Task: estimate the DFT (r2SCAN) result for BaSr3O4 (Pm-3m) (+2% biaxial strain in the (001) plane, other dimensions held).
Answer: lowest ω_opt(Γ) (< 0 if imaginary) 71.80 cm⁻¹

Q: What does DFT (r2SCAN) give for D022 TaAl3 (I4/mmm, no. 139) (+2.25% shear strain between [100] and [001])?
A: The lowest ω_opt(Γ) (< 0 if imaginary) is 164.9 cm⁻¹.

Task: estimate the DFT (PBEsol) result for TiNb2AlC2 (P63/mmc).
Answer: lowest ω_opt(Γ) (< 0 if imaginary) 74.26 cm⁻¹, phonon-limited basal-plane resistivity at room temperature 15.53 μΩ-cm, c-axis resistivity due to electron-phonon scattering at room temperature 58.78 μΩ-cm, electron-phonon coupling parameter 0.254 and electronic mean free path ℓ at room temperature 9.892 nm

Task: estimate the optPBE-vdW result for TiPtS3Se (P3m1, no. 156).
Answer: lowest ω_opt(Γ) (< 0 if imaginary) 15.46 cm⁻¹

Q: What does hybrid DFT (HSE06) give for YGaOSe2 (P4/nmm, no. 129) (on the lattice of YInOSe2)?
A: The lowest ω_opt(Γ) (< 0 if imaginary) is -137.2 cm⁻¹.

Task: estimate the DFT (PBEsol) result for Li2AlBSe4 (I-4).
Answer: lowest ω_opt(Γ) (< 0 if imaginary) 75.51 cm⁻¹, ⟨ε_∞⟩ 5.702, directionally averaged long-wavelength refractive index 2.388 and extraordinary minus ordinary refractive index 0.052

Q: What does hybrid DFT (HSE06) give for HgZn4Te5 (mercury zinc telluride) (R3m, no. 160) (at 1.5 GPa)?
A: The lowest ω_opt(Γ) (< 0 if imaginary) is 22.16 cm⁻¹.

Q: What does N12 give for In3BN3P (P3m1) (+2% biaxial strain in the (11-20) plane)?
A: The lowest ω_opt(Γ) (< 0 if imaginary) is 61.01 cm⁻¹.

Q: What does DFT (r2SCAN) give for RbReCl6 (rubidium rhenium chloride) (R-3, no. 148) (-1% biaxial strain in the (10-10) plane)?
A: The lowest ω_opt(Γ) (< 0 if imaginary) is 44.24 cm⁻¹.

Task: estimate the DFT (LDA) result for K2Sn2PSb (P3m1, no. 156).
Answer: lowest ω_opt(Γ) (< 0 if imaginary) 39.58 cm⁻¹

Q: What does hybrid DFT (HSE06) give for BiNbO4 (bismuth niobium oxide) (P2/c, no. 13)?
A: The lowest ω_opt(Γ) (< 0 if imaginary) is 46.02 cm⁻¹.

Task: estimate the DFT (LDA) result for the In-Sn-Pb compound In2SnPb (I-4m2, no. 119).
Answer: lowest ω_opt(Γ) (< 0 if imaginary) 56.07 cm⁻¹